At the MS1 level, MgTe₂O₅ (space group C2/c) shows a formation energy per atom of -1.57 eV per atom.